According to MS2, Pb4Si3C (space group P3m1) has a density of states within about 0.2 eV of the Fermi level of 0.236 states/eV per atom.
At the r²SCAN level, Zr5Co (space group P4/mmm) (+1.5% shear strain between [100] and [001]) shows a density of states within about 0.2 eV of the Fermi level of 1.065 states/eV per atom, an energy relative to the unstrained cell of 0.685 meV/atom and a shear stress of 0.699 GPa.
At the r²SCAN level, PtIr4Ti (space group F-43m) shows a density of states within about 0.2 eV of the Fermi level of 1.230 states/eV per atom.
At the OFR2 level, Au2ScSb (space group P4/mmm) shows a density of states within about 0.2 eV of the Fermi level of 0.389 states/eV per atom and a mean Fermi velocity of 5.948 10⁵ m/s.
At the OFR2 level, TiCu3 (space group Fm-3m) shows a density of states within about 0.2 eV of the Fermi level of 0.726 states/eV per atom and a mean Fermi velocity of 3.399 10⁵ m/s.
According to r2SCAN+rVV10, MoZr2Si6 (space group C222) has a density of states within about 0.2 eV of the Fermi level of 0.240 states/eV per atom.
According to vdW-DF3-opt1, SrLaPd2Sb2 (space group P-3m1) has a density of states within about 0.2 eV of the Fermi level of 0.422 states/eV per atom.
According to HISS, MoTi2 (space group Fmmm) (constrained to the V2Mo lattice) has a density of states within about 0.2 eV of the Fermi level of 0.997 states/eV per atom and a mean Fermi velocity of 3.968 10⁵ m/s.
At the WC level, MoSi2-type Au2Al (space group I4/mmm) (+1% biaxial strain in the (001) plane) shows a density of states within about 0.2 eV of the Fermi level of 0.249 states/eV per atom and a mean Fermi velocity of 11.39 10⁵ m/s.
At the SG4 level, OsB (space group P-6m2) shows a density of states within about 0.2 eV of the Fermi level of 0.265 states/eV per atom and a mean Fermi velocity of 7.428 10⁵ m/s.
According to BEEF-vdW, Pd2ZrMg (space group Fm-3m) has a density of states within about 0.2 eV of the Fermi level of 0.699 states/eV per atom and a mean Fermi velocity of 4.804 10⁵ m/s.
According to WC, ZrY2P3 (space group I4/mmm) has a density of states within about 0.2 eV of the Fermi level of 0.270 states/eV per atom.
According to r²SCAN, Ni3FeS4 (space group P-43m) (remark: doubtful) has a density of states within about 0.2 eV of the Fermi level of 0.531 states/eV per atom, a spin polarisation near the Fermi level of 66.81 % and a largest spin moment on one atom of 2.320 μB.
According to r2SCAN+rVV10, RhCoIr2Ba2B4 (space group C222) has a density of states within about 0.2 eV of the Fermi level of 0.245 states/eV per atom.
According to BEEF-vdW, ordered Ba0.75Sr0.25 (space group Pm-3m) has a density of states within about 0.2 eV of the Fermi level of 1.752 states/eV per atom and a mean Fermi velocity of 1.973 10⁵ m/s.
At the vdW-DF3-opt2 level, Pt2B (space group P6_3/mmc) (+3.38% [0001]/[11-20] shear strain) shows a density of states within about 0.2 eV of the Fermi level of 0.574 states/eV per atom, an energy relative to the unstrained cell of -0.327 meV/atom and a shear stress of -0.087 GPa.
At the PBEsol level, ZnCoMn2 (space group P4mm) (+0.75% equibiaxial strain in (100)) (remark: doubtful) shows a density of states within about 0.2 eV of the Fermi level of 0.933 states/eV per atom, a mean Fermi velocity of 1.473 10⁵ m/s, a spin polarisation near the Fermi level of 62.58 %, a largest spin moment on one atom of 2.244 μB, an energy relative to the unstrained cell of 0.693 meV/atom and a mean in-plane stress, positive in tension of 1.292 GPa.
According to HSE06, GaCoZnSc (space group F-43m) has a density of states within about 0.2 eV of the Fermi level of 0.566 states/eV per atom, a mean Fermi velocity of 4.488 10⁵ m/s, a shear modulus (Hill average) of 25.06 GPa, a Young's modulus (Hill average) of 70.38 GPa, an elastic constant C11 of 129.9 GPa and an elastic constant C12 of 119.0 GPa.
At the PBEsol level, Al6Ga2Fe (space group P-62m) shows a density of states within about 0.2 eV of the Fermi level of 0.292 states/eV per atom, a spin polarisation near the Fermi level of 8.01 %, a shear modulus (Hill average) of 47.70 GPa, a Young's modulus (Hill average) of 121.8 GPa, an elastic constant C11 of 180.7 GPa and an elastic constant C12 of 62.31 GPa.
At the PBEsol level, Ti4N3 (space group Cmmm) (uniaxial [010] strain of -1.5%) shows a density of states within about 0.2 eV of the Fermi level of 0.495 states/eV per atom, an energy relative to the unstrained cell of 2.679 meV/atom and a uniaxial stress, positive in tension of -5.468 GPa.
At the LDA level, InZr3N (space group Pmmm) shows a density of states within about 0.2 eV of the Fermi level of 0.688 states/eV per atom.
According to HSE06, SnLu3C (space group Pm-3m) has a density of states within about 0.2 eV of the Fermi level of 0.356 states/eV per atom.
At the r2SCAN+rVV10+SOC level, cobalt monogermanide (CoGe) (space group Pnma) shows a density of states within about 0.2 eV of the Fermi level of 0.750 states/eV per atom.
At the HSE06 level, Zr2NaPTe2 (space group R-3m) shows a density of states within about 0.2 eV of the Fermi level of 0.199 states/eV per atom.